Computed values

crystal; system; method; remark; result
an extra Mo atom in amorphous Ni55W45; relaxed from the largest voids, mean over sites; RPBE on r2SCAN geometries; "not checked against measurements; a learned potential made the glass; other atoms move most in some hops"; solution energy at the easiest hop's saddle against bulk Mo 2.70 eV
excess Ti atom in non-crystalline Ru70Ta30; starting positions at the largest voids, after relaxation, mean over sites; DFT (r2SCAN); "not checked against measurements; a learned potential made the glass; some hops end in hardly any well"; solution energy at the easiest hop's saddle against bulk Ti 0.81 eV